First-principles data

LaPtZnAl2 (I4mm, No. 107)
functional: SevenNet-l3i5 (machine-learned potential)
lowest optical phonon frequency at Γ (imaginary shown as negative): 49.03 cm⁻¹

ordered Sc0.8Al0.2N (Immm, No. 71)
functional: PET-OMAD-S (machine-learned potential)
formation energy: -1.9 eV per atom

Na2BaSrSb2 (P-4m2)
functional: r2SCAN
lowest optical phonon frequency at Γ (imaginary shown as negative): 52.97 cm⁻¹
ε_∞ (isotropic average): 6.052
static refractive index n(0) averaged over directions: 2.460

Ag2Tl2S3Se (C2, No. 5)
functional: r2SCAN
average volume per atom: 27 A^3/atom

Ag2HgGeTe4 (I-42m)
functional: r2SCAN
density: 6.424 g/cm^3
⟨d_NN⟩: 2.695 angstrom
lattice parameter a: 6.377 angstrom
c-axis length: 12.71 angstrom
Te–neighbour distance averaged over the 4 closest atoms: 2.761 angstrom

CaRuRhP2 (I-4m2, No. 119)
functional: r2SCAN
electronic DOS in a window of about ±0.2 eV centered on the Fermi energy: 0.357 states/eV per atom
directionally averaged bare plasma frequency: 3.896 eV
intraband plasma frequency ω_p (E ∥ ab): 3.628 eV
free-carrier plasma energy in the c direction: 4.382 eV
directionally averaged resistivity–mean free path product: 17.85 10⁻¹⁶ Ω m²
basal-plane ρλ: 19.36 10⁻¹⁶ Ω m²

Au3AgZn4 (R-3m)
functional: MACE-MPA-0 (machine-learned potential)
remark: without LO-TO splitting
highest phonon wavenumber at q = 0 (without LO–TO splitting): 144 cm⁻¹

SnSi13 (R3m, No. 160)
functional: PET-OMat-S (machine-learned potential)
formation energy: 0.1 eV per atom

ordered Hf0.5Ti0.5Ge2 (Amm2, No. 38), under biaxial strain of -1.2% in the (001) plane
functional: PET-OMat-S (machine-learned potential)
average volume per atom: 17 A^3/atom

Rb2HfBrI5 (I4mm)
functional: AM05
remark: doubtful
directional harmonic mean hole mass ⟨1/m_h*⟩⁻¹: 0.781 m_e

ZnIr2Se4 (Fd-3m, No. 227)
functional: PET-OMAD-S (machine-learned potential)
lowest optical phonon frequency at Γ (imaginary shown as negative): 82.58 cm⁻¹
lattice thermal conductivity (κ_xx + κ_yy + κ_zz)/3 at room temperature: 17.70 W m⁻¹ K⁻¹
lattice thermal conductivity (κ_xx + κ_yy + κ_zz)/3 at room temperature with one isotope per element: 18.02 W m⁻¹ K⁻¹

Ag2UO4 (I4/mmm, No. 139)
functional: r2SCAN+D3(BJ)
remark: without LO-TO splitting
highest phonon wavenumber at q = 0 (without LO–TO splitting): 725 cm⁻¹

Sc3In2AlN6 (Amm2, No. 38)
functional: HSE06
calculated lowest direct bandgap: 2.008 eV

TeSe2 (C2/m, No. 12), under biaxial strain of -3% in the (100) plane
functional: PBE0
calculated energy band gap: 1.7 eV

Cr6MnCoSn4 (I4mm, No. 107)
functional: PBEsol+SOC
remark: doubtful
total magnetic moment per atom: 0.0 μ_B/atom

K2LiAgThO4 (Cm)
functional: r2SCAN
remark: without LO-TO splitting
highest phonon wavenumber at q = 0 (without LO–TO splitting): 621 cm⁻¹